Calculated properties

At the PW6B95-D3(BJ)//ωB97X-D3(BJ) level, the reactant complex of the gas-phase protolysis Ir(MeCp)(cod) + HI → Ir(cod)I + MeCpH (singlet; MeCpH: 1-methylcyclopentadiene, cod: 1,5-cyclooctadiene) (remark: not checked against measurements) shows a relative enthalpy ΔH at 298 K (isolated reactants taken as zero) of -29.8 kJ mol⁻¹. At the PW6B95-D3(BJ)//ωB97X-D3(BJ) level, the product-side complex on the gas-phase ligand-exchange pathway from RuCl₄ + AlH₃ to RuHCl₃ + AlH₂Cl (singlet) (remark: not checked against measurements; a ground state's spin is unsure) shows a relative enthalpy ΔH at 298 K (isolated reactants taken as zero) of -304.0 kJ mol⁻¹. At the PW6B95-D3(BJ)//ωB97X-D3(BJ) level, the pre-reactive complex for the oxidative addition reaction Ni(CO)₃ + NH₃ → NiH(NH₂)(CO)₃ in the gas phase (singlet) (remark: not checked against measurements) shows a relative enthalpy ΔH at 298 K (isolated reactants taken as zero) of -47.4 kJ mol⁻¹. According to PBE0-D3(BJ)//ωB97X-D3(BJ), the reactant complex of the gas-phase reaction HfCpCl3 + Si(OH)(OSiH3)3 → Hf(OSi(OSiH3)3)CpCl2 + HCl (singlet; second reactant: a molecular model of a lone silanol; surface modeled: silica) (remark: not checked against measurements) has a relative enthalpy ΔH at 298 K (isolated reactants taken as zero) of -58.1 kJ mol⁻¹. According to r2SCAN-D4//ωB97X-D3(BJ), the pre-reaction complex for the gas-phase abstraction reaction ScBr₃ + H → ScBr₂ + HBr (doublet) (remark: not checked against measurements) has a relative enthalpy ΔH at 298 K (isolated reactants taken as zero) of -47.0 kJ mol⁻¹. According to r2SCAN-D4//ωB97X-D3(BJ), the reactant complex of the gas-phase silylation Ti(N(CH3)2)4 + SiH4 → Ti(N(CH3)2)3(SiH3) + HN(CH3)2 (singlet) (remark: not checked against measurements) has a relative enthalpy ΔH at 298 K (isolated reactants taken as zero) of -7.3 kJ mol⁻¹. At the r2SCAN-D4//ωB97X-D3(BJ) level, the reactant complex of the gas-phase reaction Ru(EtCp)2 + C6H5OH → Ru(OC6H5)(EtCp) + EtCpH (singlet; second reactant: a molecular model of a phenolic hydroxyl; surface modeled: an oxidised carbon mask, or a resist; EtCpH: 1-ethylcyclopentadiene) (remark: not checked against measurements) shows a relative enthalpy ΔH at 298 K (isolated reactants taken as zero) of -32.2 kJ mol⁻¹. According to PW6B95-D3(BJ)//ωB97X-D3(BJ), an intermediate of the gas-phase oxidative addition RhCl(CO) + SiH2Cl2 → RhH(SiHCl2)Cl(CO) (triplet, with both the old and the new bonds) (remark: not checked against measurements) has a relative enthalpy ΔH at 298 K (isolated reactants taken as zero) of -47.9 kJ mol⁻¹. According to PBE0-D3(BJ)//ωB97X-D3(BJ) (ωB97X-V for some structures), an intermediate in the gas-phase formation of MoH(O)F₃ and AlH₂F from MoOF₄ and AlH₃ via ligand exchange (singlet, with both the old and the new bonds) (remark: not checked against measurements) has a relative enthalpy ΔH at 298 K (isolated reactants taken as zero) of -129.0 kJ mol⁻¹. According to PBE0-D3(BJ)//ωB97X-D3(BJ), the reactant complex of the gas-phase oxidative addition IrCp + SiH2Cl2 → IrH(SiHCl2)Cp (triplet) (remark: not checked against measurements; strong spin-orbit coupling is left out) has a relative enthalpy ΔH at 298 K (isolated reactants taken as zero) of -120.5 kJ mol⁻¹. At the PW6B95-D3(BJ)//ωB97X-D3(BJ) level, the reactant complex of the gas-phase reaction Hf(N(CH3)2)3Cp + cyclo[OSiH2OSiH2] → Hf(OSiH2OSiH2N(CH3)2)(N(CH3)2)2Cp (singlet; second reactant: a molecular model of a siloxane ring of two Si; surface modeled: silica) (remark: not checked against measurements) shows a relative enthalpy ΔH at 298 K (isolated reactants taken as zero) of -76.1 kJ mol⁻¹. According to ωB97M-V//ωB97X-D3(BJ), the reactant complex of the gas-phase reaction MoO2Br2 + B(OH)(OSiH3)2 → MoO2(OB(OSiH3)2)Br + HBr (singlet; second reactant: a molecular model of boron's hydroxyl; surface modeled: silica) (remark: not checked against measurements) has a relative enthalpy ΔH at 298 K (isolated reactants taken as zero) of -30.9 kJ mol⁻¹. According to PBE0-D3(BJ)//ωB97X-D3(BJ), the reactant complex of the gas-phase abstraction Ir(MeCp)(chd) + OH → Ir(cyclo[C(CH2)CHCHCHCH])(chd) + H2O (doublet; chd: 1,3-cyclohexadiene) (remark: not checked against measurements) has a relative enthalpy ΔH at 298 K (isolated reactants taken as zero) of -66.1 kJ mol⁻¹. According to ωB97M-V//ωB97X-D3(BJ), the reactant complex of the gas-phase insertion SiH(N(CH3)2)3 + SiH2 → CH3N(CH3)Si(N(CH3)2)(SiH3)N(CH3)CH3 (singlet) (remark: not checked against measurements) has a relative enthalpy ΔH at 298 K (isolated reactants taken as zero) of -115.9 kJ mol⁻¹. According to ωB97M-V//ωB97X-D3(BJ), an intermediate (IM) formed from TiBr₄ and SiH₂ en route to the insertion product Ti(SiH₂Br)Br₃ in the gas phase (singlet, with both the old and the new bonds, off the path) (remark: not checked against measurements) has a relative enthalpy ΔH at 298 K (isolated reactants taken as zero) of -113.2 kJ mol⁻¹. According to ωB97M-V//ωB97X-D3(BJ), an intermediate of the proton-transfer (protolysis) reaction SiH₃N(CH₃)₂ + HI → SiH₃I + HN(CH₃)₂ in the gas phase (singlet, whose only reacting bonds are the old Si-N and the new H-N) (remark: not checked against measurements) has a relative enthalpy ΔH at 298 K (isolated reactants taken as zero) of -37.1 kJ mol⁻¹.